DFT results

Q: What does SevenNet-l3i5+D3(BJ) (machine-learned potential) give for LaYTa2O8 (space group C2)?
A: The E_form is -3.29 eV atom⁻¹.